unsupported 6-cation-layer (001) slab cleaved from ferroelectric o-HfO2 (Pca21), polar axis ∥ c, per 1×2 cell (52 Å²): 2 adsorbed OH⁻ (+P face), 2 adsorbed H⁺ (−P face), 1 Si_Hf (outermost cation layer, +P face)
functional: PBEsol on r2SCAN+rVV10 geometries
remark: the same calculation in r2SCAN+rVV10 missed its lab check
segregation energy from the film's middle (negative if favorable): -1.336 eV per Si